Q: What does ωB97M-V//ωB97X-D3(BJ) give for the gas-phase dissociation P(iPr)Cl2⁺ → P(iPr)Cl + Cl⁺ (remark: not checked against measurements)?
A: The dissociation energy at 0 K is 7.72 eV.

Q: What does ωB97M-V//ωB97X-D3(BJ) give for the gas-phase dissociation CH2FCF3⁻ (much stretched) → CH2FCF2⁻ (as loosely held pieces) + F (parent molecule: 1,1,1,2-tetrafluoroethane) (remark: not checked against measurements; the ion is at best metastable)?
A: The dissociation energy at 0 K is 2.62 eV.

Task: estimate the ωB97M-V//ωB97X-D3(BJ) result for the dissociation of C2F3Br⁻ into C2F3 and Br⁻ in the gas phase (parent molecule: bromotrifluoroethylene) (remark: not checked against measurements).
Answer: dissociation energy at 0 K 0.88 eV

Task: estimate the ωB97M-V//ωB97X-D3(BJ) result for the gas-phase dissociation SnMe3(OPh)⁻ → SnMe3 + OPh⁻ (remark: not checked against measurements).
Answer: dissociation energy at 0 K 0.87 eV